First-principles data

compound  symmetry  functional  remark  conduction-band effective mass [m_0]
B₅N₂P₂As  Cm, #8  HISS  -  0.33
LaInF₆  R3̄, #148  DFT-PBEsol  -  0.85
AgYTe₂  R3m, #160  r²SCAN+SOC  -  2.18
Ca3HgZn2Te6  P3m1  DFT (LDA)  -  0.10
Na₂HgSiS₂Se₂  Fmm2, #42  DFT (LDA)  -  0.19
Cs2CaICl3  Immm  DFT (LDA)  -  0.41
ordered MgSb₁.₅As₀.₅  C2, #5  optB86b-vdW  -  0.23
Rb₂SF₄Br₂  I4/mmm, #139  DFT (LDA)  doubtful  0.25
LiBa2CuO4  P4/mmm  HSEsol  doubtful  1.23
YAgSSe  Cmm2  hybrid DFT (HSE06)  -  0.36
Ba₂CdO₃  Immm, #71  DFT (r2SCAN)  doubtful  0.61
Ga2AlAsTe3  Cm  DFT (r2SCAN)  -  0.14
ZnHfN₂  I4̄2d, #122  TASK  -  0.61
ordered AgBTe₀.₅SSe₀.₅  C2, #5  DFT-PBEsol  -  0.31
Na₃TeO₄Cl  P4̄3m, #215  MVS  -  0.59
PbHgSSe  P3m1, #156  GLLB-SC  doubtful  0.29
ordered ZnS₀.₂Te₀.₈  Imm2, #44  DFT-PBEsol  -  0.10
H2AsPZrO6  P3  DFT (LDA)  -  1.85
RbRhO₂  R3̄m, #166  DFT (LDA)  doubtful  0.97
Ca3ZnO4  I4/mmm  DFT-PBEsol  -  0.37
CsLiZnSe₂  I4̄m2, #119  HLE16  -  0.34
SrCa₂Te₂Se  C2/m, #12  DFT-PBEsol  doubtful: it relaxed to a cell whose proportions differ from the given one's by over 8%  0.35
ordered Ga₀.₅Sc₀.₅YN₂  Cm, #8  mBEEF  -  0.37
Cd₆HfO₈  Fm3̄m, #225  HISS  -  0.26